Compound  Symmetry  Functional  G [GPa]  Young's modulus [GPa]
orthorhombic N3 Sc2 Zr1  Immm  r²SCAN+rVV10  179  429
triclinic N8 Zr7  P-1  r²SCAN+rVV10  156  384
tetragonal As4 Ta5  I4/m  r²SCAN+rVV10  82  206
KLaTe2  R-3m  DFT (r2SCAN)  16  40